{"compound": "bare W(110) versus amorphous Si3N4 with 4.3 NH2 and 4.3 NH per nm²", "system": "initial uptake of HfCl4 after the inhibitor 2,2,6,6-tetramethyl-3,5-heptanedione (enol) (100 Pa; a full layer wherever it stays), precursor at 10 Pa", "method": "transition-state theory on rev-vdW-DF2//r2SCAN+rVV10 (no better than guessing on published processes)", "remark": "this method missed its lab check on sticking probabilities; first steps on ideal surfaces, not a film's selectivity; one patch of a glass that a learned potential made; the limits are for a further step that takes 1 s or no time; the slab has a lower form; this approach missed its lab check on selectivity; uptake on Si3N4 may be too high; uptake on W(110) is rough", "lower limit of the common logarithm of the W(110)-to-Si3N4 uptake-rate ratio at 350 °C": -9.6, "log10(uptake rate on W(110) / uptake rate on Si3N4) at 350 °C, upper limit": -8.4}